First-principles data

Calculations on Co2ZnC in R-3m with r²SCAN yield an interband part of Im ε(ω) at a photon energy of 3 eV of 14 and an interband part of Im ε(ω) at a photon energy of 5 eV of 15.
Calculations on NbReSi in P-62m with r²SCAN yield an interband part of Im ε(ω) at a photon energy of 3 eV of 22 and an interband part of Im ε(ω) at a photon energy of 5 eV of 12.
With r²SCAN, we obtain for CmO2 in Fm-3m an interband part of Im ε(ω) at a photon energy of 3 eV of 0.67 and an interband part of Im ε(ω) at a photon energy of 5 eV of 3.1.
Calculations on MgAuBi in F-43m with r2SCAN+rVV10 yield an interband part of Im ε(ω) at a photon energy of 3 eV of 26 and an interband part of Im ε(ω) at a photon energy of 5 eV of 6.2.
With r2SCAN+rVV10, we obtain for La4GeSe2S in Imma an interband part of Im ε(ω) at a photon energy of 3 eV of 5.3 and an interband part of Im ε(ω) at a photon energy of 5 eV of 6.7.
With r²SCAN, we obtain for SrPdSn in P-62m an interband part of Im ε(ω) at a photon energy of 0.5 eV of 22, an interband part of Im ε(ω) at a photon energy of 0.75 eV of 35, an interband part of Im ε(ω) at a photon energy of 1 eV of 33, an interband part of Im ε(ω) at a photon energy of 1.25 eV of 20, an interband part of Im ε(ω) at a photon energy of 1.5 eV of 17 and an interband part of Im ε(ω) at a photon energy of 2 eV of 17.
Calculations on Y5MgRh6 in Immm with r²SCAN yield an interband part of Im ε(ω) at a photon energy of 0.5 eV of 97, an interband part of Im ε(ω) at a photon energy of 0.75 eV of 52, an interband part of Im ε(ω) at a photon energy of 1 eV of 35, an interband part of Im ε(ω) at a photon energy of 1.25 eV of 23, an interband part of Im ε(ω) at a photon energy of 1.5 eV of 16 and an interband part of Im ε(ω) at a photon energy of 2 eV of 11.
Calculations on Ti4CrMn5 in P4/mmm with r²SCAN yield an interband part of Im ε(ω) at a photon energy of 0.5 eV of 62, an interband part of Im ε(ω) at a photon energy of 0.75 eV of 37, an interband part of Im ε(ω) at a photon energy of 1 eV of 28, an interband part of Im ε(ω) at a photon energy of 1.25 eV of 24, an interband part of Im ε(ω) at a photon energy of 1.5 eV of 20 and an interband part of Im ε(ω) at a photon energy of 2 eV of 15.
With r²SCAN, we obtain for CaLaNi6Pd2B2 in P6/mmm an interband part of Im ε(ω) at a photon energy of 0.5 eV of 95, an interband part of Im ε(ω) at a photon energy of 0.75 eV of 53, an interband part of Im ε(ω) at a photon energy of 1 eV of 36, an interband part of Im ε(ω) at a photon energy of 1.25 eV of 24, an interband part of Im ε(ω) at a photon energy of 1.5 eV of 18 and an interband part of Im ε(ω) at a photon energy of 2 eV of 21.
With r²SCAN, we obtain for Hf3Ag2 in I4/mmm an interband part of Im ε(ω) at a photon energy of 0.5 eV of 71, an interband part of Im ε(ω) at a photon energy of 0.75 eV of 38, an interband part of Im ε(ω) at a photon energy of 1 eV of 22, an interband part of Im ε(ω) at a photon energy of 1.25 eV of 16, an interband part of Im ε(ω) at a photon energy of 1.5 eV of 18 and an interband part of Im ε(ω) at a photon energy of 2 eV of 24.
With r2SCAN+rVV10, we obtain for Ga2BiAs in R3m an interband part of Im ε(ω) at a photon energy of 0.5 eV of 5.0, an interband part of Im ε(ω) at a photon energy of 0.75 eV of 3.4, an interband part of Im ε(ω) at a photon energy of 1 eV of 4.3, an interband part of Im ε(ω) at a photon energy of 1.25 eV of 8.0, an interband part of Im ε(ω) at a photon energy of 1.5 eV of 11 and an interband part of Im ε(ω) at a photon energy of 2 eV of 13.
With r²SCAN, we obtain for Ca8In in I4/mmm an interband part of Im ε(ω) at a photon energy of 0.5 eV of 93, an interband part of Im ε(ω) at a photon energy of 0.75 eV of 42, an interband part of Im ε(ω) at a photon energy of 1 eV of 26, an interband part of Im ε(ω) at a photon energy of 1.25 eV of 20, an interband part of Im ε(ω) at a photon energy of 1.5 eV of 15 and an interband part of Im ε(ω) at a photon energy of 2 eV of 6.0.